r2SCAN meta-GGA run on Ca3Hg2In (P4/mmm) finished: ρλ product along the least favorable axis = 16.8 ×10⁻¹⁶ Ω m²